Simulation summary

AgAlS2 (P3m1), Fe substituting for Ag, 1 in 9 by DFT-PBEsol => net μ_spin per cell 3 μB, maximum atom-resolved spin moment 2.661 μB
MnHfF6 (Fm-3m), Nb_Hf, 1 out of 4 by DFT-PBEsol => computed width of the largest electronic gap close to EF 1.713 eV, computed gap between the highest occupied and lowest unoccupied levels 0.000 eV
La3ScO6 (Amm2), (010) surface, 4.7 Å film by hybrid DFT (HSE06) (remark: doubtful: the cell's symmetry or starting geometry may have kept it from a lower structure) => computed E_gap 2.20 eV
SrCa2Au (P4mm) by DFT-PBEsol (remark: without LO-TO splitting) => highest optical phonon frequency at Γ 170 cm^-1
HfMoO4 (I41/amd) by HISS => magnetization M 0.33 μ_B/atom
InGaNAs (Cm) by hybrid DFT (HSE06) => computed E_gap 0.00 eV
Mg2Au4AgAl (R-3m), neutral Mg_Al, 32-site supercell by hybrid DFT (HSE06) => density of electronic states g(E) within roughly 0.4 eV on either side of the Fermi level 0.218 states/eV per atom
IrCoGe2(110) surface (P4/mmm), thickness t = 6.2 Å by DFT-PBEsol => mean distance to the closest neighbouring atom 2.489 angstrom, slab thickness between the outermost nuclei 4.425 angstrom, minimum distance between any two atoms 2.359 angstrom
CaLa3Se4 (Cmmm), neutral Se vacancy (next to 1 Ca and 5 La), 32-atom cell, from the pure elements by hybrid DFT (HSE06) (remark: doubtful: it includes the strain energy of another functional's geometry) => defect formation energy 4.68 eV
MnSn4Te5 (I4) by DFT (r2SCAN) (remark: not the ground state) => ΔEf -0.30 eV atom⁻¹
SnGe7 (Imm2), neutral V_Ge (site 5 of 7), 32-site supercell by HISS => density of electronic states g(E) within roughly 0.4 eV on either side of the Fermi level 0.125 states/eV per atom
In4P3As (P3m1), Ge_In (site 4 of 8), 1 out of 24 by DFT-PBEsol => computed gap between the highest occupied and lowest unoccupied levels 0.000 eV
RuPt(11-20) surface (R-3m), thickness t = 8.1 Å by PET-OMat-S (machine-learned potential) => surface formation energy 2.35 J m-2
CaB2C2(100) surface (I4/mcm), thickness t = 10.7 Å by PET-OMAD-S (machine-learned potential) => surface formation energy 2.76 J m-2
LiNbCoAl (F-43m) by DFT-PBEsol => average volume per atom 12.8 Å³/atom
CaPdNiP2(100) surface (I-4m2), thickness t = 8.0 Å by HISS => computed E_gap 0.00 eV
RuPd7 (Fm-3m), neutral Pd vacancy (next to 12 Pd), 32-atom cell, Ru-rich by DFT (LDA) (remark: doubtful: it includes the strain energy of another functional's geometry) => defect formation energy 1.74 eV
BaCoSe2O8 (R-3), N_O (4-fold site), 1 out of 24 by DFT (r2SCAN) => net μ_spin per cell 10 μB, maximum atom-resolved spin moment 2.807 μB
SrCrNiP2 (I-4m2), neutral C_i, 25-site supercell by DFT (LDA) => density of electronic states g(E) within roughly 0.4 eV on either side of the Fermi level 0.613 states/eV per atom
CoIn2(101) surface (I4/mcm), thickness t = 10.5 Å by DFT (r2SCAN) => work function Φ 4.37 eV
Mg2Sc3Ag (P4/mmm), Li_Ag, doped with 11.1% lithium by r²SCAN+rVV10 => density of electronic states g(E) within roughly 0.4 eV on either side of the Fermi level 0.935 states/eV per atom
W2S3Te (P2/m) by rVV10 (remark: doubtful) => electron effective mass m* 0.58 m_e
Nb4W3Mo4 (C2/m) by DFT (r2SCAN) => density of electronic states g(E) within roughly 0.4 eV on either side of the Fermi level 0.518 states/eV per atom
Ti5Au2Al (I4/mmm) by EAM (force field) => elastic constant C44 39.50 GPa, νH 0.387, polycrystalline longitudinal sound velocity 4.169 km/s, transverse wave speed cT in a polycrystalline solid 1.788 km/s, Debye temperature from elastic constants 229.9 K